Calculated properties

Within r²SCAN+rVV10 with the gap of HSE06, with independent particles, InK2NaSb2 in Cmce is found to have a largest principal static electronic refractive index n(0) of 3.02 and a Wemple–DiDomenico oscillator energy of 3.1 eV. ordered Sn0.75Ge0.25O2 in P3221 was studied in r²SCAN with the gap of HSE06, with independent particles, where its largest principal static electronic refractive index n(0) equals 1.74 and its Wemple–DiDomenico oscillator energy equals 8.8 eV. Within r²SCAN with the gap of HSE06, with independent particles, InO6Y3 in R-3 is found to have a largest principal static electronic refractive index n(0) of 1.90 and a Wemple–DiDomenico oscillator energy of 10.3 eV.